Computed values

formula & symmetry & system & functional & remark & result \\
\hline
Al$_3$YN$_4$ & Cm & C at an interstitial site, alloy with an ordered atomic arrangement & r2SCAN with HSE06 band edges & a lower state may be missing & highest stable charge 4 e; lowest stable charge -2 e \\
SiH$_3$Cl* → SiH$_3$* + Cl* on Mo(110) & - & - & optB88-vdW//rev-vdW-DF2 & the same calculation in rev-vdW-DF2 missed its lab check; it probably has a faster way to split; the saddle is mainly another motion than the bond's breaking & activation barrier from the adsorbed reactant 0.32 eV; energy of the transition state relative to the gas-phase reactant -2.01 eV \\
C on Se's site in free-standing monolayer SnSe (puckered) & - & - & HSE06 & depends on the cell's size; one charge is never the lowest in HSE06 (negative U); such values missed their lab check & transition level above valence band (+1/0) -0.11 eV; transition level below conduction band (+1/0) 1.71 eV; transition level relative to the vacuum level (+1/0) -4.89 eV \\
clean TiN(100) & - & reaction SiMe2(NMe2)2 → C6H17N2Si* + H* (by C-H scission, with the H going to the surface's N; SiMe2(NMe2)2 = bis(dimethylamino)dimethylsilane), lateral cell area: 1.16 nm² & rev-vdW-DF2//r2SCAN+rVV10 & not checked against measurements & reaction energy (from the separated reactants to the adsorbed products) 0.04 eV \\
amorphous In-Zn-O with In:Zn = 1:5 & - & In atom (with a share of the trapped electrons; neighbours O at 2.10, 2.14, 2.17 and 2.18 Å; nearest metal Zn at 2.79 Å; 4.47 Å from the defect) at interstitial H (charge -1; as a hydroxyl; nearest metals Zn at 2.3 Å, Zn at 2.3 Å, In at 2.5 Å, Zn at 2.6 Å and Zn at 2.6 Å) & r²SCAN & not checked against measurements; a learned potential made the glass; it may ionize in a larger cell; metals trap two of the electrons, and in HSE06 such forms are almost never as stable as charge +1; includes a lasting rearrangement of the glass; without the cell's charged background, about 0.2 eV higher per unit of positive charge; with the core hole its sign may differ & initial-state In 1s binding-energy shift (relative to its element's mean in the defect-free film) 0.12 eV; initial-state In 1s binding-energy shift (relative to the same atom without the defect) 0.28 eV \\
silicon-I & - & Sc at an interstitial site, charge +2, spin 1/2, about C3v symmetry, nucleus: Sc with 10 Si at 2.49 to 2.83 Å, part of the defect and with the most spin & r2SCAN on HSE06 geometries & not checked against measurements & quadrupole coupling eQVzz/h of ⁴⁵Sc 6.36 MHz \\
AlMe2Cl adsorbed on bare β-Ga2O3(010) & - & coverage 0.73 per nm², reacted: split into AlCH3Cl (on Ga and O) and CH3 (on Ga), 1 Al-C bond opened & r2SCAN+rVV10 & not checked against measurements; counts from the monomer, though the vapour can be largely dimers; the surface is metastable, as it has a lower form; other products may be lower & reactive adsorption energy from the gas (negative if exothermic) -5.13 eV \\
Os (osmium) & P6$_3$/mmc & free-standing 0.65 nm thick (0001) film, number of atomic layers N = 3 & r²SCAN & this method missed its lab check on elements' work functions & work function 5.25 eV \\
the gas-phase dissociative ionization e⁻ + CMe → C + CH3⁺ + 2 e⁻ & - & - & B2GP-PLYP-D3(BJ)//ωB97X-D3(BJ) & not checked against measurements & thermochemical threshold energy at 0 K 13.38 eV \\
Pb$_3$Li$_8$ & R$\bar{3}$m & crystal structure from r2SCAN & r2SCAN + Boltzmann transport with a constant mean free path & not checked against measurements & transverse orbital magnetoresistance Δρ/ρ (averaged over three axes, with field times mean free path at 100 T nm) 1.7 %; transverse orbital magnetoresistance Δρ/ρ (averaged over three axes, with field times mean free path at 1000 T nm) 51 %; longitudinal orbital magnetoresistance Δρ/ρ (averaged over three axes, with field times mean free path at 100 T nm) 0.68 %; longitudinal orbital magnetoresistance Δρ/ρ (averaged over three axes, with field times mean free path at 1000 T nm) 25 % \\
La-doped wurtzite Al$_{0.67}$Sc$_{0.33}$N with La on 16.7% of cation sites & - & (0001) film, equibiaxial strain +2%, one SQS realization, cell contents Al$_{24}$Sc$_{16}$La$_8$N$_{48}$ & r²SCAN & the same calculation in r2SCAN+rVV10 missed its lab check & electromechanical coupling kt² 16.6 % \\
perovskite SrTiO3 with 1 Cd for Sr in 8 formula units & - & stress-free, space group C2 & r2SCAN+rVV10 & not checked against measurements & share of O in the valence band edge 0.97; share of Ti in the conduction band edge 0.93 \\
RuAl (ruthenium aluminide) & Pm$\bar{3}$m & under equibiaxial tensile strain in the (111) plane, relaxed along the normal & RPBE & past the first instability in r2SCAN & mean in-plane true stress (at 22% biaxial strain) 31.3 GPa; mean in-plane true stress (at 24% biaxial strain) 30.5 GPa \\
Ruddlesden-Popper Sr3Hf2O7 & - & (001) film at -2% biaxial strain, space group C2/c & r2SCAN+rVV10 & not checked against measurements & strain energy relative to the stress-free cell 74.5 meV per formula unit; mean in-plane stress (positive if tensile) -3.0 GPa \\
zinc-blende SiGe & - & Si-site Ni, chemically ordered alloy, total spin moment of 1 μ_B in the -1 charge state and 2 μ_B in the -2 charge state & HISS & the spin is unsure & mass-weighted displacement ΔQ between the charge states (-1/-2) 2.37 amu^½ Å; largest displacement of an atom between the charge states (-1/-2) 0.10 Å \\
gaseous WCl2(NH2)⁺ & - & triplet, cation of: amidodichlorotungsten & ωB97X-D3(BJ) & a ground state's spin is unsure & zero-point energy 0.764 eV; lowest harmonic wavenumber 57 cm-1; highest harmonic wavenumber 3565 cm-1 \\